[DD-r²SCAN] gallium nitride, O–Li defect pair (O_N–Li_Ga), net spin 1 μB at charge 0 and 0 μB at charge -1: mass-weighted atomic displacement between the relaxed 0 and -1 charge states = 1.90 amu^½ Å, largest atomic displacement between the 0 and -1 charge states = 0.27 Å
[r²SCAN] interfacial diffusion of Zn at the Rh(111)/α-Al2O3(0001) coincidence interface with Al termination, matched at 3:1 surface cells, rotated by 30°, Al2O3 strained by -2.2% and -2.2% (remark: this method missed its lab check; an idealized interface; the cell's two interfaces act on each other across the thin layer): activation energy for migration of the Zn–vacancy pair on Rh sites along [-101] = 1.58 eV, activation energy for migration of the Zn–vacancy pair on Rh sites along [1-21] = 1.58 eV
[r²SCAN] amorphous In-Ga-Zn-O (In:Ga:Zn = 3:1:1), Zn atom (neighbours O at 1.93, 1.96 and 2.03 Å; H at 1.75 Å; nearest metal Ga at 2.89 Å; 1.75 Å from the defect) at an O vacancy with one H 2.2 Å away (charge 0; as H on metal; the missing O was bonded to 2 In and 1 Ga; the metals nearest to the vacant site are In at 1.7 Å, Ga at 1.9 Å, In at 2.9 Å, Zn at 3.2 Å and In at 3.4 Å) (remark: a learned potential made the glass; it may ionize in a larger cell; this form is never the stable one in HSE06): s-like net spin within the atom's PAW radius = 0.012 electrons, p-projected spin density integrated over the atomic PAW sphere = 0.020 electrons, net spin of d character in the atom's projector augmented-wave sphere = 0.011 electrons
[HSE] monoclinic hafnia (P2_1/c), W–Mg defect pair (W_Hf–Mg_Hf), charge -2, spin 1, about C1 symmetry, nucleus: Hf with 7 O at 2.06 to 2.25 Å, 3.41 Å from the atom with the most spin (remark: hardly checked against measurements for such a metal; the isotropic part lacks core polarization): smallest-magnitude principal value of the ¹⁷⁷Hf hyperfine tensor = 7.45 MHz, principal component of A(¹⁷⁷Hf) with the second-largest magnitude = 7.94 MHz, largest-magnitude principal value of the ¹⁷⁷Hf hyperfine tensor = 8.40 MHz
[r²SCAN] amorphous In-Ga-Zn-O (In:Ga:Zn = 2:3:1), O atom (bonded to 3 In; 2.82 Å from the defect) at an O vacancy holding one H (charge -1; as H on metal; the missing O was bonded to 2 In, 1 Ga and 1 Zn; nearest metals In at 2.1 Å, Zn at 2.1 Å, Ga at 2.3 Å, In at 2.9 Å and Ga at 3.4 Å) (remark: such values missed their lab check; a learned potential made the glass; it may ionize in a larger cell; metals trap two of the electrons, and in HSE06 such forms are almost never as stable as charge +1): C_Q(¹⁷O) = 5.57 MHz, electric field gradient asymmetry parameter = 0.26
[r²SCAN-D4//ωB97X-D3(BJ)] gaseous PdF(acac), name: (acetylacetonato)fluoropalladium (remark: not checked against measurements): VIE = 8.48 eV, IP_ad = 8.51 eV, VEA = 1.57 eV, AEA = 1.98 eV, anion vertical electron detachment energy (VEDE) = 2.70 eV
[r²SCAN + one-dimensional multiphonon theory with HSE06 coupling] HZO (Pc), N incorporated on the O sublattice (N_O), on the O site with 2 Hf + 2 Zr neighbours at a mean 2.19 Å, net spin 0 μB at charge +7 and 1 μB at charge +6, in a metastable form at charge +6 (remark: it has rearranged away from the named sites; one charge is never the lowest (negative U); an unsure charge correction; a lower structure may be missing; from an extrapolated curve; near or past the s-wave limit, so it only shows fast capture; such values missed their lab check badly, and real capture can be far faster): σ_n(T = 300 K) for direct multiphonon capture of an electron at a defect of charge +7 = 3.6e-14 cm²
[rev-vdW-DF2] CH3O on the (211) surface of iridium precovered with 12.8 fluorine atoms per nm², 1.09 nm² cell (remark: this method missed its lab check on clean surfaces; the layer rearranges into a higher form than its reference, and a lower one may exist): ΔE_form with CH4, H2O and H2 gases as the energy reference = 1.02 eV, E_ads − E_ads(clean surface), positive if weaker = 0.76 eV